OsSi [Pm-3m], free-standing 0.76 nm thick (111) film, 9 atomic layers, both faces Si-terminated, 300 K, current along [1-21]
functional: PBEsol + non-self-consistent spin-orbit coupling on rescaled r²SCAN geometries
remark: not checked against measurements
ballistic Landauer conductance per width: 5.84 G₀/nm
Sharvin conductance per unit area: 0.593 ×10¹⁵ S/m²
ballistic conductance per area normalized to the bulk value: 1.73
conductivity normalised by its bulk value at the same constant τ: 1.01

NiSi [Pnma], free-standing 1.28 nm thick (100) film, 20 atomic layers, both faces Si-terminated and cut 0.87 Å above the next Ni layer, with 5.4 N atoms/nm² adsorbed in an ordered layer on the top face, 300 K, current along [010]
functional: PBEsol on rescaled r²SCAN geometries
remark: not checked against measurements; partly reconstructed from the ideal cut; functionals differ widely on its moments
width-normalized ballistic conductance at ΔE_F = -0.2 eV: 8.99 G₀/nm
width-normalized ballistic conductance at ΔE_F = -0.1 eV: 9.23 G₀/nm
width-normalized ballistic conductance at ΔE_F = +0.1 eV: 9.09 G₀/nm
width-normalized ballistic conductance at ΔE_F = +0.2 eV: 8.87 G₀/nm

Cu3Al [Pmmn], freestanding 0.63-nm-thick (100)-oriented thin film, with a the shorter of a and b, 3 atomic layers, 300 K, current flowing along [001]
functional: PBEsol on rescaled r²SCAN geometries
remark: not checked against measurements
ballistic Landauer conductance per width: 8.20 G₀/nm
Sharvin conductance per unit area: 1.01 ×10¹⁵ S/m²
ballistic conductance per area normalized to the bulk value: 1.06
conductivity normalised by its bulk value at the same constant τ: 1.06

W2N [I41/amd], freestanding 0.39-nm-thick (001)-oriented thin film, 6 atomic layers, both faces W-terminated and cut 0.14 Å above the next N layer, T = 300 K, current along the less conductive in-plane <100> axis
functional: RPBE on rescaled r²SCAN geometries
remark: not checked against measurements
ballistic Landauer conductance per width: 2.07 G₀/nm
Sharvin conductance per unit area: 0.406 ×10¹⁵ S/m²
ballistic conductance per area normalized to the bulk value: 0.459
conductivity normalised by its bulk value at the same constant τ: 0.257

Au [Fm-3m], freestanding 1.19-nm-thick (111)-oriented thin film, 5-atomic-layer slab, ordered N adsorption on the top side at a coverage of 6.8 × 10¹⁴ atoms/cm², conduction along [10-1] at 300 K
functional: PBEsol + non-self-consistent spin-orbit coupling on rescaled r²SCAN geometries
remark: not checked against measurements
ballistic Landauer conductance per width: 8.04 G₀/nm
Sharvin conductance per unit area: 0.528 ×10¹⁵ S/m²
ballistic conductance per area normalized to the bulk value: 0.577
conductivity normalised by its bulk value at the same constant τ: 0.396
ballistic conductance relative to the clean film along the same crystal direction: 0.558

Ni2Si [Pnma], freestanding 0.37-nm-thick (010)-oriented thin film, 2-layer slab at 300 K, current in the [001] direction
functional: RPBE on rescaled r²SCAN geometries
remark: not checked against measurements
ballistic Landauer conductance per width: 5.01 G₀/nm
Sharvin conductance per unit area: 1.03 ×10¹⁵ S/m²
ballistic conductance per area normalized to the bulk value: 1.75
conductivity normalised by its bulk value at the same constant τ: 1.47

NbSi2 [P6222], freestanding 1.32-nm-thick (0001)-oriented thin film, 6-layer slab at 300 K, current in the [11-20] direction
functional: RPBE on rescaled r²SCAN geometries
remark: not checked against measurements
ballistic Landauer conductance per width: 7.64 G₀/nm
Sharvin conductance per unit area: 0.446 ×10¹⁵ S/m²
ballistic conductance per area normalized to the bulk value: 1.26
conductivity normalised by its bulk value at the same constant τ: 0.886

Mo2N [I41/amd], freestanding 1.19-nm-thick (001)-oriented thin film, 18 atomic planes thick, at 300 K, I ∥ the better-conducting in-plane <100> axis
functional: RPBE on rescaled r²SCAN geometries
remark: not checked against measurements
ballistic Landauer conductance per width: 10.3 G₀/nm
Sharvin conductance per unit area: 0.666 ×10¹⁵ S/m²
ballistic conductance per area normalized to the bulk value: 0.721
conductivity normalised by its bulk value at the same constant τ: 0.759

HfSi2 [Cmcm], freestanding 0.83-nm-thick (110)-oriented thin film, atomic layers: 14, termination: Si on both faces, as-cut spacing to next Si layer: 0.38 Å, temperature: 300 K, transport direction: [001]
functional: RPBE on rescaled r²SCAN geometries
remark: not checked against measurements
width-normalized ballistic conductance at ΔE_F = -0.2 eV: 5.97 G₀/nm
width-normalized ballistic conductance at ΔE_F = -0.1 eV: 5.49 G₀/nm
width-normalized ballistic conductance at ΔE_F = +0.1 eV: 4.47 G₀/nm
width-normalized ballistic conductance at ΔE_F = +0.2 eV: 4.48 G₀/nm

WC [P-6m2], free-standing 0.71 nm thick (0001) film, 5 atomic layers, both faces W-terminated, with 6.8 O atoms/nm² adsorbed in an ordered layer on the top face, 300 K, current along [11-20]
functional: r2SCAN meta-GGA
remark: not checked against measurements
width-normalized ballistic conductance at ΔE_F = -0.2 eV: 5.13 G₀/nm
width-normalized ballistic conductance at ΔE_F = -0.1 eV: 4.54 G₀/nm
width-normalized ballistic conductance at ΔE_F = +0.1 eV: 3.81 G₀/nm
width-normalized ballistic conductance at ΔE_F = +0.2 eV: 3.66 G₀/nm

Al3Zr [I4/mmm], freestanding 2.8-nm-thick (001)-oriented thin film, D0₂₃ structure, 19 atomic layers, Al-terminated on both faces with the cut 2.14 Å above the next Al/Zr layer, 300 K, current along [010]
functional: RPBE on rescaled r²SCAN geometries
remark: not checked against measurements
ballistic Landauer conductance per width: 16.7 G₀/nm
Sharvin conductance per unit area: 0.458 ×10¹⁵ S/m²
ballistic conductance per area normalized to the bulk value: 1.07
conductivity normalised by its bulk value at the same constant τ: 0.972

CoSi [P213], freestanding 1.77-nm-thick (111)-oriented thin film, 28-atomic-layer slab, asymmetrically terminated, top ending in Co and truncated 0.71 Å above the next Si layer, 300 K, J ∥ [10-1]
functional: r2SCAN meta-GGA
remark: not checked against measurements; magnetic here, unlike the bulk, perhaps spuriously; functionals differ widely on its moments
width-normalized ballistic conductance at ΔE_F = -0.2 eV: 3.15 G₀/nm
width-normalized ballistic conductance at ΔE_F = -0.1 eV: 1.93 G₀/nm
width-normalized ballistic conductance at ΔE_F = +0.1 eV: 2.21 G₀/nm
width-normalized ballistic conductance at ΔE_F = +0.2 eV: 3.67 G₀/nm

Al3Ir [P63/mmc], freestanding 0.46-nm-thick (10-10)-oriented thin film, conduction along [0001] at 300 K, 4 layers of atoms, each face ending in aluminum
functional: PBEsol on rescaled r²SCAN geometries
remark: not checked against measurements; partly reconstructed from the ideal cut
width-normalized ballistic conductance at ΔE_F = -0.2 eV: 2.63 G₀/nm
width-normalized ballistic conductance at ΔE_F = -0.1 eV: 3.08 G₀/nm
width-normalized ballistic conductance at ΔE_F = +0.1 eV: 4.32 G₀/nm
width-normalized ballistic conductance at ΔE_F = +0.2 eV: 4.16 G₀/nm

TiSi2 [Fddd], free-standing 2.98 nm thick (001) film, with a the shortest axis and c the longest, 14 atomic layers, with 5.1 F atoms/nm² adsorbed in an ordered layer on the top face, 300 K, current along [1-10]
functional: r2SCAN meta-GGA
remark: not checked against measurements
width-normalized ballistic conductance at ΔE_F = -0.2 eV: 19.9 G₀/nm
width-normalized ballistic conductance at ΔE_F = -0.1 eV: 19.3 G₀/nm
width-normalized ballistic conductance at ΔE_F = +0.1 eV: 16.5 G₀/nm
width-normalized ballistic conductance at ΔE_F = +0.2 eV: 16.7 G₀/nm

Re [P63/mmc], freestanding 0.72-nm-thick (10-10)-oriented thin film, 6 atomic layers, both surfaces Re-terminated and cleaved 0.80 Å above the next layer, T = 300 K, transport along [1-210]
functional: PBEsol on rescaled r²SCAN geometries
remark: not checked against measurements
ballistic Landauer conductance per width: 12.5 G₀/nm
Sharvin conductance per unit area: 1.36 ×10¹⁵ S/m²
ballistic conductance per area normalized to the bulk value: 1.18
conductivity normalised by its bulk value at the same constant τ: 1.07

TaN [Fm-3m], freestanding 1.09-nm-thick (110)-oriented thin film, 7-layer slab at 300 K, current in the [001] direction
functional: RPBE on rescaled r²SCAN geometries
remark: not checked against measurements
ballistic Landauer conductance per width: 11.0 G₀/nm
Sharvin conductance per unit area: 0.775 ×10¹⁵ S/m²
ballistic conductance per area normalized to the bulk value: 0.533
conductivity normalised by its bulk value at the same constant τ: 0.258
percentage of ballistic conductance carried by majority-spin electrons: 49 %

Ru2Si [Pnma], free-standing 0.7 nm thick (100) film, 16 atomic layers, both faces Ru-terminated and cut 0.18 Å above the next Si layer, 300 K, current along [001]
functional: PBEsol + non-self-consistent spin-orbit coupling on rescaled r²SCAN geometries
remark: not checked against measurements; functionals differ widely on its moments
ballistic Landauer conductance per width: 3.03 G₀/nm
Sharvin conductance per unit area: 0.335 ×10¹⁵ S/m²
ballistic conductance per area normalized to the bulk value: 0.656
conductivity normalised by its bulk value at the same constant τ: 0.374